Computed values

Within r2SCAN meta-GGA, the potassium gold germanide KAu3Ge2 (space group Cmcm, #63) is found to have a calculated density of 9.52 g/cc, a signed distance to the hull of all other phases (positive above) of 46 meV per atom, an energy of cohesion of 3.32 eV per atom and a density of states at the Fermi level of 0.27 per eV per atom.
Within DFT-LDA, the lanthanum nitride La2N (space group R-3m, #166) is found to have a net magnetization of 0.00 μ_B/atom.